Al1 N1 in F4̄3m, No. 216, at p = 6 GPa / vdW-DF-cx / effective mass of electrons: 0.36 m₀
Br4 Hg1 Pb1 Tl2 in C2/m, No. 12, -1.5% biaxial strain in (100), no Poisson relaxation / GGA-PBEsol / effective mass of electrons: 0.28 m₀
Cs1 Te4 Tl1 Y2 in P6̄m2, No. 187 / GGA-PBEsol / effective mass of electrons: 0.49 m₀
Zn2OS in Pmmn / mTASK / effective mass of electrons: 0.42 m₀